Computed values

r2SCAN+rVV10 gives the (011) facet of AgIn2NaSe4 in P2/m, monoclinic (remark: perhaps lowered by a distortion) an E_surf of 0.54 J m-2.